Simulation summary

Task: estimate the hybrid DFT (HSE06) result for Bi4As2Se3 (P-3m1).
Answer: theoretical least direct gap 0.62 eV and theoretical band gap with spin-orbit coupling 0.00 eV

Q: What does DFT (r2SCAN) give for Ga3RuY (Pm-3m, cubic)?
A: The permittivity at 633 nm (ε1) is 3.1 and the permittivity at 633 nm (ε2) is 25.

Q: What does DFT (r2SCAN) give for Sr3SbO6 (R-3, rhombohedral)?
A: The magnetisation is 0.070 T and the spin polarisation at Fermi level is -100 %.

Task: estimate the DFT (r2SCAN) result for Ir7Zr3Si4 (C2/m, monoclinic).
Answer: elastic constant (C11) 426 GPa, elastic constant (C12) 165 GPa, elastic constant (C13) 175 GPa, elastic constant (C22) 390 GPa, elastic constant (C23) 188 GPa and elastic constant (C33) 374 GPa

Q: What does r2SCAN+U+rVV10 give for C2H6MnO6 (P21/c)?
A: The elastic constant (C46) is -2.2 GPa.

Q: What does DFT (r2SCAN) give for Ni4GaAl (C2/m)?
A: The field gradient Vzz (Ga) is 3.76 ×10²¹ V/m², the field gradient's asymmetry (Ga) is 0.13, the quadrupole coupling size (Ga) is 15.6 MHz, the highest NQR line (Ga) is 7.80 MHz, the field gradient Vzz (Al) is 0.61 ×10²¹ V/m² and the field gradient's asymmetry (Al) is 0.26.

Q: What does r2SCAN shifted to the HSE06 gap give for Nd5As2O10Cl (C2/m, monoclinic)?
A: The refractive index at long wavelengths is 1.99, the electronic permittivity is 3.98, the refractive index at 589 nm is 2.04, the birefringence at long wavelengths is 0.075, the birefringence at 589 nm is 0.081 and the Abbe number is 34.

Task: estimate the DFT (r2SCAN) result for HgNbZrC (P-3m1, trigonal).
Answer: states at the Fermi level per eV per atom of its element (Zr 4d) 0.66, states at the Fermi level per eV per atom of its element (Nb 4d) 0.40, states at the Fermi level per eV per atom of its element (Hg 5d) 0.028 and states at the Fermi level per eV per atom of its element (C 2p) 0.082

Task: estimate the r2SCAN+U+rVV10 result for MnZnCsCl5 (C2/c, monoclinic).
Answer: distance to the next valence band of its spin 0.00 eV

Task: estimate the r2SCAN+U result for La3CeO6 (R-3).
Answer: energy above hull 17 meV/atom and density 5.93 g/cm³

Task: estimate the r2SCAN shifted to the HSE06 gap + spin-orbit coupling result for PbCdC2O6 (R-3, rhombohedral).
Answer: refractive index at long wavelengths 1.85, electronic permittivity 3.42, refractive index at 589 nm 1.89, birefringence at long wavelengths 0.187, birefringence at 589 nm 0.202 and Abbe number 32

Q: What does DFT (r2SCAN) give for Ir2FeGa (Fm-3m)?
A: The mean Bader charge (Ir) is -0.85 e, the mean Bader charge (Fe) is 0.88 e and the mean Bader charge (Ga) is 0.82 e.

Q: What does DFT (r2SCAN) give for AgBa2NaH6 (Fm-3m, cubic)?
A: The electron density of states mass is 1.2 m_e, the effective density of conduction states at 300 K is 3.1e+19 per cm³, the distance to the next conduction band is 0.07 eV, the hole mass is 0.39 m_e, the hole density of states mass is 0.78 m_e and the effective density of valence states at 300 K is 1.7e+19 per cm³.

Task: estimate the DFT (r2SCAN) result for Ru-99 Moessbauer spectrometry of IrRu2V (Amm2, orthorhombic).
Answer: mean isomer shift against Ru metal 0.01 mm/s

Task: estimate the DFT (r2SCAN) result for BaIrP2O8 (C2/m, monoclinic).
Answer: electrons per atom (filled shells, Ba 5p) 6.0, band centre from the valence band top (filled shells, Ba 5p) -11.66 eV, electrons per atom (filled shells, Ir 5d) 6.7, band centre from the valence band top (filled shells, Ir 5d) -3.37 eV, electrons per atom (filled shells, P 3p) 1.1 and band centre from the valence band top (filled shells, P 3p) -6.55 eV

Q: What does DFT (r2SCAN) give for ZrAu4 (Pnma)?
A: The formation energy is -0.46 eV per atom.

Q: What does hybrid DFT (HSE06) give for Cr3GaSe5 (C2/m, monoclinic)?
A: The theoretical band gap is 0.73 eV.

Q: What does r2SCAN+rVV10 give for ordered Mg0.5Cd0.5Te (Pmn21, orthorhombic)?
A: The mean Bader charge (Mg) is 1.60 e, the mean Bader charge (Cd) is 0.62 e and the mean Bader charge (Te) is -1.11 e.

Q: What does DFT (r2SCAN) give for PtPdNiMo (P4mm, tetragonal)?
A: The interband ε2 (0.5 eV) is 82, the interband ε2 (0.75 eV) is 84, the interband ε2 (1 eV) is 78, the interband ε2 (1.25 eV) is 44, the interband ε2 (1.5 eV) is 34 and the interband ε2 (2 eV) is 28.

Task: estimate the DFT (r2SCAN) result for Nb2Mn3Sn (P63/mmc).
Answer: states at Fermi level with spin-orbit coupling 0.68 per eV per atom

Task: estimate the DFT (r2SCAN) result for Rh4Cr3Si (I4/mmm, tetragonal).
Answer: states at the Fermi level 0.71 per eV per atom

Q: What does DFT (r2SCAN) give for Cu2HfCa (P4/mmm, tetragonal)?
A: The nearest neighbours (Cu–Cu) is 2.70 Å, the nearest neighbours (Hf–Cu) is 2.72 Å and the nearest neighbours (Ca–Cu) is 3.15 Å.

Task: estimate the DFT (r2SCAN) result for Ag6Mg6Y (Immm, orthorhombic).
Answer: electrons per atom (filled shells, Y 4d) 2.4, band centre from the Fermi level (filled shells, Y 4d) -1.48 eV, electrons per atom (filled shells, Ag 4d) 9.9 and band centre from the Fermi level (filled shells, Ag 4d) -5.16 eV

Q: What does DFT (r2SCAN) give for CoMn3V2Si2 (R3m, rhombohedral)?
A: The nearest neighbours (V–Mn) is 2.36 Å, the nearest neighbours (Mn–Si) is 2.40 Å and the nearest neighbours (Co–Si) is 2.43 Å.